Calculated properties

Formula & Case & Method & Remark & log10 of the pre-exponential factor for the reaction from the adsorbed state in s⁻¹ at 250 °C & log10[k(250 °C)/s⁻¹] for the adsorbed precursor state reacting \\
\hline
bare W(110) & reaction HfCp(NMe2)3 → Hf(C5H5)(NMe2)2* + NMe2* (HfCp(NMe2)3 = (cyclopentadienyl)tris(dimethylamido)hafnium) at a full inhibitor layer of isopropanol (bound by iPrOH → C3H7O* + ½ H2; 4.0 per nm²), less one molecule per cell,, 1.48 nm² cell, gas at 10 Pa & transition-state theory on r2SCAN+rVV10 & not checked against measurements; an unconfirmed saddle; the inhibitors move aside, over an unknown barrier; with estimated vibrations & 8.2 & -15.2 \\
clean Ru(0001) & reaction Hf(OtBu)4 → Hf(OtBu)3* + OtBu* (Hf(OtBu)4 = tetrakis(tert-butoxo)hafnium) at a full inhibitor layer of (dimethylamino)trimethylsilane (bound by SiMe3(NMe2) → SiC5H14N* + ½ H2; 1.9 per nm²), less one molecule per cell,, at a gas pressure of 10 Pa, in a 1.57 nm² simulation cell & transition-state theory on r2SCAN+rVV10 & not checked against measurements; an unconfirmed saddle; with estimated vibrations & 11.8 & 1.3 \\
amorphous SiO2 with 4.1 OH per nm² & reaction O-H* + MoCp2H2 → O-MoH2(C5H5)* + CpH (MoCp2H2 = bis(cyclopentadienyl)dihydridomolybdenum), 1.45 nm² cell, gas at 10 Pa & transition-state theory on r2SCAN+rVV10 & this method missed its lab check on sticking probabilities; one patch of a glass that a learned potential made; the adsorbed and transition states count from slightly different forms of the surface; the reference surface relaxed to a lower form; the slab has a lower form; with estimated vibrations & 13.0 & 1.7 \\
Si(100)-(2×1), with one Cl on each dimer atom & reaction aniline → NHPh* + H* (by N-H scission, opening one of the surface's Si-Si bonds), 1.18 nm² cell, gas at 10 Pa & transition-state theory on r2SCAN+rVV10 & this method missed its lab check on sticking probabilities; with estimated vibrations & 11.0 & -2.9 \\